r2SCAN+rVV10 predicts that monoclinic C₇H₁₃N₃O₃ (P2₁, monoclinic) has a mean atomic volume of 8 A^3/atom.
r2SCAN gives cubic Sc₁₂Cu₆Ga (Im3̄, cubic) a Ga 4p orbital occupancy per atom of 3.1 and an E_F-referenced center of mass of the occupied Ga 4p partial DOS of -2.04 eV.